DFT results

Q: What does DFT-PBEsol give for Al1 Zr5 [Cmmm, no. 65]?
A: The lowest zone-center optical phonon frequency (negative if imaginary) is 91.92 cm-1.